Simulation summary

At the PET-OMAD-S (machine-learned potential) level, defect chalcopyrite CdGa2S4 in #82 shows a formation energy of -0.71 eV/atom.
At the PBE level, B2 C1 Lu1 Ni2 in #139 (remark: doubtful: it includes the strain energy of another functional's geometry) shows a formation energy of -0.52 eV/atom.
At the PBE level, the CdSb-type ZnAs(010) surface (3.7 Å thick) shows an electron affinity of 3.61 eV.
At the PBE level, the Al2 Ga1 N4 Sc1(010) surface in #8 (4.9 Å thick) shows an electron affinity of 3.13 eV.